| Crystal | System | Functional | Remark | Result |
|---|---|---|---|---|
| silicon (100)-(2×1) with a single chlorine on each dimer atom | etch step Cl2(g) → Cl (near the surface, with no covalent bond to it) + Cl (on a further Si), with none of the surface's bonds parted (the first reaction of Cl2 near the Si-Ge back bond of (*Ge)SiCl3; once the site has reacted with 2 Cl2; Ge in place of two of the site's Si neighbours), 1.18 nm² cell | rev-vdW-DF2//r²SCAN+rVV10 | not checked against measurements; includes the strain of a crowded layer | adsorption energy of the unreacted molecule (negative = exothermic) -0.18 eV |
| interstitial C at the Σ9 (221)[1-10] symmetric tilt grain boundary in fluorite CoSi2 | 2.36 solute atoms per nm² | r²SCAN + Landauer transport | this method missed its lab check on pure metals' clean boundaries; may not be converged | solute-induced increase in specific grain boundary resistance -0.37 fΩ m²; area-normalized resistance 1.62 fΩ m²; mean electron reflectivity 56.8 %; ballistic Landauer conductance per unit area 0.3511 ×10¹⁵ S/m² |
| reaction Al(CH3CH(CH2)CH3)2(EtCp)* → Al(CH3CH(CH2)CH3)(EtCp)* + CH3CH(CH2)CH3* on Al-terminated RuAl(100) | - | rev-vdW-DF2 | this method missed its lab check | activation energy (Ea) relative to the adsorbed reactant state 0.44 eV; Ea,app (from the gas-phase reactant) -1.55 eV |
| zinc blende silicon carbide | Sn_Si center, neutral, 1e20 defects/cm³ | r²SCAN + T-matrix and Boltzmann transport | this method missed its lab check | mean defect scattering rate of 2 THz phonons 1.0 ns⁻¹; mean defect scattering rate of 3 THz phonons 10 ns⁻¹; mean defect scattering rate of 4 THz phonons 140 ns⁻¹; mean defect scattering rate of 6 THz phonons 170 ns⁻¹; mean defect scattering rate of 8 THz phonons 71 ns⁻¹; mean defect scattering rate of 12 THz phonons 61 ns⁻¹ |